{"compound": "Ti in place of one Si atom 1.9 Å below the Si-terminated PtSi(011) surface", "system": "axes b < a < c", "method": "rev-vdW-DF2", "z(Ti) − z(top atoms of clean surface) [Å]": -2.01, "off-site displacement of Ti [Å]": 0.23, "shortest d(Ti–Pt) [Å]": 2.51, "shortest d(Ti–Si) [Å]": 2.82, "net charge on titanium (Bader partitioning) [e]": 1.45, "maximal displacement magnitude among host atoms [Å]": 0.26}